Simulation summary

HSE06 hybrid DFT gives Ga on Al's site next to Hf on Al's site in θ-Al2O3 (space group C2/m) (charge 0, spin 1/2, on the Al site with 4 O at a mean 1.77 Å and the Al site with 6 O at a mean 1.93 Å, about C1 symmetry, nucleus: Al with 6 O at 1.80 to 2.01 Å, 4.42 Å from the atom with the most spin) (remark: this charge is never the stable one; the isotropic part lacks core polarization) an aluminum-27 A-tensor principal value closest to zero of 31.1 MHz, an aluminum-27 A-tensor principal value ranked second by magnitude of 31.3 MHz and a largest-magnitude principal value of the ²⁷Al hyperfine tensor of 36.6 MHz.